First-principles data

AlI3 adsorbed on Al/Ni-terminated NiAl(110) was studied in r2SCAN+rVV10//rev-vdW-DF2 (remark: the same calculation in rev-vdW-DF2 missed its lab check), where its adsorption energy (negative if bound) equals -2.22 eV and its formation energy (against Al(s), HI(g) and H2(g)) equals -5.06 eV.